Simulation summary

Task: estimate the HSE result for a neutral vacancy on the Cl sublattice in Fr2AgSbCl6 (space group Fm-3m) (30-atom simulation cell, with respect to the elemental phases) (remark: doubtful: it includes the strain energy of another functional's geometry).
Answer: energy of formation 2.59 eV

Task: estimate the GGA-PBEsol result for the (110) surface of In2SbBi (space group I-42d) (7.0 Å film).
Answer: specific surface energy 0.40 J/m²

Task: estimate the HSEsol result for a (001)-oriented surface of Nb8Fe (space group Fmmm) (6.8-Å-thick slab) (remark: doubtful: it includes the strain energy of another functional's geometry).
Answer: specific surface energy 2.31 J/m²

Q: What does GGA-PBEsol give for a (100)-cut slab of FeIrB (film thickness ~8 Å, plane indexed on the ordered lattice, Co replacing the outermost Fe atoms)?
A: The electron work function is 5.10 eV.

Task: estimate the GGA-PBEsol result for Ti2Nb2C3 (space group C2/m).
Answer: Debye temperature from elastic constants 668.1 K

Task: estimate the rVV10 result for substitutional Se on the S site (site 1 of 4) in TaSn3S8 (space group P2/m) (1-in-16 replacement).
Answer: density of states N(E) averaged over approximately E_F ± 0.4 eV 0.172 states/eV per atom

Task: estimate the r²SCAN result for substitutional Hg on the Ag site in Mg4PdAg2 (space group R-3m) (1-in-8 replacement).
Answer: energy of substitution -0.29 eV

Q: What does GGA-PBEsol give for a (100)-cut slab of CaCu9Cd2 (t ≈ 8 Å, outermost Cd atoms replaced with Zn)?
A: The average nearest-neighbour interatomic distance is 2.483 Å, the separation of the outermost nuclei along the surface normal is 6.939 Å and the d_NN between a substituted site and the rest of the film is 2.597 Å.

Q: What does rVV10 give for TaW3S7Te (space group P1) (remark: doubtful: it relaxed to a cell whose proportions differ from the given one's by over 8%)?
A: The density of states N(E) averaged over approximately E_F ± 0.4 eV is 0.309 states/eV per atom.

Task: estimate the r2SCAN+D3(BJ) result for a neutral Bi interstitial in Mg2RhBiO6 (space group R3) (40-atom simulation cell).
Answer: calculated largest spacing between adjacent energy levels near the Fermi level 1.028 eV and calculated electronic gap between occupied and empty levels 0.000 eV

Task: estimate the r2SCAN+rVV10 result for PtNi2Te3SeS2 (space group P1).
Answer: D_calc 7.737 g/cm³, average nearest-neighbour interatomic distance 2.426 Å, a 6.231 Å, b-axis length 6.233 Å, c-axis length 6.270 Å and mean Se–neighbor distance (3 nearest neighbors) 2.497 Å

Q: What does r²SCAN give for a (110)-oriented surface of Co2PdNi2 (space group I4/mmm) (7.2-Å-thick slab)?
A: The average nearest-neighbour interatomic distance is 2.431 Å, the slab thickness between the outermost nuclei is 5.841 Å and the minimum distance between any two atoms is 2.362 Å.

Q: What does r²SCAN give for a (110)-oriented surface of Sc3RuAg2 (space group P4/mmm) (4.6-Å-thick slab)?
A: The specific surface energy is 1.38 J/m².

Task: estimate the BEEF-vdW result for a (100)-oriented surface of Mg2ZnN2 (space group C2/m) (4.6-Å-thick slab) (remark: doubtful: it includes the strain energy of another functional's geometry).
Answer: specific surface energy 1.40 J/m²

Q: What does GGA-PBEsol give for substitutional Ta on the Ti site in TiAl7 (space group C2/m) (1-in-9 replacement)?
A: The energy of substitution is 0.24 eV.

Task: estimate the HSE result for substitutional Au on the Ni site in Ni2Zr2Ge3 (space group P21/m) (1-in-8 replacement).
Answer: energy of substitution 1.21 eV

Q: What does BLYP give for a neutral vacancy on the Sr sublattice (site 2 of 2) in NaSr2LaS4 (space group P2/m) (32-atom simulation cell)?
A: The total spin magnetic moment of the cell is 2 μ_B and the maximum local spin moment is 0.381 μ_B.

Task: estimate the BEEF-vdW result for a (100)-oriented surface of Sc3Pd7 (space group C2/m) (14.1-Å-thick slab) (remark: doubtful: it includes the strain energy of another functional's geometry).
Answer: specific surface energy 1.41 J/m²

Task: estimate the GGA-PBEsol result for the (100) surface of KMnSb (space group P4/nmm) (11.4 Å film) (remark: not the ground state).
Answer: average nearest-neighbour interatomic distance 2.889 Å, slab thickness between the outermost nuclei 9.658 Å and minimum distance between any two atoms 2.577 Å

Task: estimate the GGA-PBEsol result for a neutral He interstitial defect in RbGeO6I (space group P312) (27-atom simulation cell, with respect to the elemental phases).
Answer: energy of formation 0.13 eV

Q: What does GGA-PBEsol give for a (10-10)-oriented surface of U2Co3Si (space group P63/mmc) (4.4-Å-thick slab) (remark: doubtful)?
A: The average nearest-neighbour interatomic distance is 2.475 Å, the slab thickness between the outermost nuclei is 2.929 Å and the minimum distance between any two atoms is 2.337 Å.

Q: What does HSE give for Na2GaBO4 (space group I-4)?
A: The cell volume per atom is 10.7 Å^3/atom.

Q: What does BEEF-vdW give for a neutral Sn antisite on the Pt site (site 1 of 2) in TiSnPt2Se8 (space group P3m1) (36-atom simulation cell, with respect to the elemental phases) (remark: doubtful: it includes the strain energy of another functional's geometry)?
A: The energy of formation is 0.18 eV.

Task: estimate the GGA-PBEsol result for B substituting for S in Co2AgS4 (space group I41/amd) (1 in 16).
Answer: energy of substitution 2.49 eV